DFT results

Compound & Symmetry & System & Functional & Remark & Result \\
\hline
CoNi₃Pt & No. 160 & (112̄0)-oriented surface, d_slab = 5.1 Å & PBEsol+DMFT & - & maximum long-time d-shell magnetic moment in the paramagnetic phase 1.624 μ_B; largest instantaneous d-shell moment m_inst 1.881 μ_B; quasiparticle mass enhancement 3.745 \\
B2 NiMn & Pm-3m & - & PBEsol+DMFT & - & maximum long-time d-shell magnetic moment in the paramagnetic phase 3.537 μ_B; largest instantaneous d-shell moment m_inst 3.688 μ_B \\
CrMn₄O₈ & No. 12 & - & PBEsol+DMFT & not the ground state & maximum long-time d-shell magnetic moment in the paramagnetic phase 4.798 μ_B; largest instantaneous d-shell moment m_inst 4.818 μ_B \\
AlCoCuNi & No. 47 & - & PBEsol+DMFT & - & maximum long-time d-shell magnetic moment in the paramagnetic phase 0.482 μ_B; largest instantaneous d-shell moment m_inst 1.433 μ_B; quasiparticle mass enhancement 1.734 \\